DFT results

Formula  Space group  System  Method  Result
CoCrS2Br2  -  2D sheet, +1% uniaxial strain along the shortest lattice vector  HSE06  EA 5.24 eV
Nb2WAl  P4/mmm  -  r²SCAN  crystal density 9.754 g/cm^3; mean nearest-neighbor separation 2.798 angstrom; unit-cell parameter a 3.336 angstrom; c lattice constant 6.068 angstrom; mean distance d_avg of the 14 nearest atoms from the Nb site 2.989 angstrom
hexagonal SrPtPb  P6_3/mmc  -  r²SCAN  theoretical band gap 0.00 eV
rhombohedral HgCd3Zn4Te8  R3m  shear strain of +3.6% between the [0001] and [1-100] directions  AK13  conduction-band effective mass 0.15 m_0
monoclinic MgHg2Se3  Cc  -  GGA-PBEsol  mean atomic volume 28.0 A^3/atom
rhombohedral Pb4ZnS5  R-3m  -  r²SCAN  conduction-band effective mass 0.28 m_0
triclinic C8H10ClNO  P-1  -  r2SCAN+D3(BJ)-ATM  mean atomic volume 9.2 A^3/atom
Pd2CuSn  Fm-3m  -  LDA  D(E) averaged from about 0.2 eV below to about 0.2 eV above E_F 0.372 states/eV per atom; average v_F 9.372 10⁵ m/s